Calculated properties

[DFT (r2SCAN)] SrCaLaSbO6 in P-1: ⟨q_Bader⟩(Sr) = 1.61 e, ⟨q_Bader⟩(Ca) = 1.61 e, ⟨q_Bader⟩(La) = 2.12 e, ⟨q_Bader⟩(Sb) = 3.03 e, ⟨q_Bader⟩(O) = -1.39 e
[r2SCAN+rVV10] Na3La2CeTe6 in C2/m: ⟨q_Bader⟩(Na) = 0.86 e, ⟨q_Bader⟩(La) = 1.75 e, ⟨q_Bader⟩(Ce) = 1.71 e, ⟨q_Bader⟩(Te) = -1.30 e
[DFT (r2SCAN)] LaAg2F8 in I422: ⟨q_Bader⟩(Ag) = 1.41 e, ⟨q_Bader⟩(La) = 2.41 e, ⟨q_Bader⟩(F) = -0.65 e
[r2SCAN+U] Ce2PuO4Te in P4/mmm: ⟨q_Bader⟩(Ce) = 2.04 e, ⟨q_Bader⟩(Pu) = 2.42 e, ⟨q_Bader⟩(O) = -1.31 e, ⟨q_Bader⟩(Te) = -1.27 e
[DFT (r2SCAN)] Eu3Al2Ge4 in C2/m: ⟨q_Bader⟩(Eu) = 1.25 e, ⟨q_Bader⟩(Al) = 1.50 e, ⟨q_Bader⟩(Ge) = -1.69 e
[DFT (r2SCAN)] Ca3Pd3Tl2Pb in Amm2: ⟨q_Bader⟩(Ca) = 1.39 e, ⟨q_Bader⟩(Pd) = -1.03 e, ⟨q_Bader⟩(Tl) = -0.37 e, ⟨q_Bader⟩(Pb) = -0.33 e
[r2SCAN+U] LaY3Ti4O12 in Pm: ⟨q_Bader⟩(La) = 2.09 e, ⟨q_Bader⟩(Y) = 2.22 e, ⟨q_Bader⟩(Ti) = 2.04 e, ⟨q_Bader⟩(O) = -1.41 e
[DFT (r2SCAN)] Zr2SnN in R-3m: ⟨q_Bader⟩(Zr) = 1.49 e, ⟨q_Bader⟩(Sn) = -0.99 e, ⟨q_Bader⟩(N) = -1.99 e
[DFT (r2SCAN)] MgHf2Zr3 in P4/mmm: ⟨q_Bader⟩(Mg) = 0.98 e, ⟨q_Bader⟩(Hf) = -0.15 e, ⟨q_Bader⟩(Zr) = -0.23 e
[DFT (r2SCAN)] Ca2CuHfSe5 in Cmc2_1: ⟨q_Bader⟩(Ca) = 1.52 e, ⟨q_Bader⟩(Cu) = 0.40 e, ⟨q_Bader⟩(Hf) = 2.09 e, ⟨q_Bader⟩(Se) = -1.11 e
[DFT (r2SCAN)] Ni7P4 in P-6m2: ⟨q_Bader⟩(Ni) = 0.24 e, ⟨q_Bader⟩(P) = -0.42 e
[DFT (r2SCAN)] Pt2AuIn in Pmmm: ⟨q_Bader⟩(Pt) = -0.45 e, ⟨q_Bader⟩(Au) = -0.11 e, ⟨q_Bader⟩(In) = 1.01 e
[r2SCAN+rVV10] La6AuS5 in C2/m: ⟨q_Bader⟩(La) = 1.58 e, ⟨q_Bader⟩(Au) = -1.77 e, ⟨q_Bader⟩(S) = -1.55 e
[DFT (r2SCAN)] Sc4Rh7Ge6 in Im-3m: ⟨q_Bader⟩(Sc) = 1.67 e, ⟨q_Bader⟩(Rh) = -0.80 e, ⟨q_Bader⟩(Ge) = -0.18 e
[DFT (r2SCAN)] La2Y2Ge2N in I4/mmm: ⟨q_Bader⟩(La) = 1.44 e, ⟨q_Bader⟩(Y) = 1.69 e, ⟨q_Bader⟩(Ge) = -2.15 e, ⟨q_Bader⟩(N) = -1.95 e
[DFT (r2SCAN)] NbRhPt2 in P4/mmm: ⟨q_Bader⟩(Nb) = 1.65 e, ⟨q_Bader⟩(Rh) = -0.29 e, ⟨q_Bader⟩(Pt) = -0.68 e